ωB97M-V/SMD//B3LYP-D4 with no outer waters predicts that the aqueous species Sb(C4H3O6)(OH)⁻ (distorted trigonal pyramidal, singlet, ligand bound by 1 alcohol O and 1 carboxyl O, protonated at alcohol O; ligand, in any protonation state: L-tartrate) has a Wiberg bond order from Sb to the ligand's alcohol O of 0.67, a Sb–O(carboxy) WBI of 0.53 and a Wiberg index W_Sb–OH of 0.79.